formula, case, functional, remark, ΔE_ads for the molecularly adsorbed state (negative = stable) [eV]
clean Pt(111), "3-hexyne adsorbed, 1.07 nm² cell", RPBE//r2SCAN+rVV10, not checked against measurements; its electronic state is in doubt, -1.31
a-Si3N4 slab terminated by NH2 (4.3 nm⁻²) and NH (4.3 nm⁻²), "(cyclopentadienyl)trimethoxohafnium adsorbed on a full inhibitor layer of acetic acid (bound by AcOH + NH2* → C2H3O2* + NH3; 4.3 per nm²), 1.16 nm² cell", r2SCAN+rVV10, not checked against measurements; one patch of a glass that a learned potential made; the slab has a lower form, -0.83
clean Cu(111), "tetrakis(dimethylamido)zirconium adsorbed on a full inhibitor layer of acetylacetone (enol) (bound by Hacac → C5H7O2* + ½ H2; 2.7 per nm²), 1.48 nm² cell", optB88-vdW//r2SCAN+rVV10, not checked against measurements, -0.90
bare TiN(100) surface, "tris(dimethylamino)(methyl)silane adsorbed, 1.16 nm² cell", RPBE//r2SCAN+rVV10, not checked against measurements, 1.29